At the r2SCAN level, rhombohedral LiTi2C (R3m, no. 160) shows a formation energy of -0.44 eV/atom.
At the PBEsol level, orthorhombic TaWNb2C4 (Pmm2, no. 25) shows a formation energy of -0.22 eV/atom.
At the PBEsol level, Y3Ag2Al (P4/mmm) shows a lattice constant a of 3.558 Å, a lattice constant c of 10.87 Å, a density of 6.148 g/cm³, a mean distance to the nearest neighbour of 3.088 Å and a mean distance from Y to its 8 nearest neighbours of 3.100 Å.
At the r2SCAN level, La2Ir2Ni (Immm) shows a longest distance from Ni to its first shell of neighbours of 2.541 Å.
At the HSE06 level, trigonal PbGe2SeTe2 (P3m1, no. 156) shows a calculated smallest direct gap of 1.055 eV and a hole mass (harmonic mean over directions) of 0.216 m_e.
According to SevenNet-l3i5 (machine-learned potential), trigonal BaLaZn2Ge2 (P-3m1, no. 164) has a shear modulus (Hill average) of 23.73 GPa, a Young's modulus (Hill average) of 61.26 GPa, an elastic constant C11 of 95.30 GPa, an elastic constant C12 of 30.21 GPa, an elastic constant C13 of 33.88 GPa and an elastic constant C33 of 60.97 GPa.
At the PBEsol level, trigonal In2AlN3 (P-3m1, no. 164) (+2.4% biaxial strain in the (0001) plane) shows an energy relative to the unstrained cell of 16.94 meV/atom and a mean in-plane stress, positive in tension of 9.941 GPa.
According to MS-PBEl, tetragonal LaRu2SiAs (I4mm, no. 107) has a density of states within about 0.2 eV of the Fermi level of 0.424 states/eV per atom.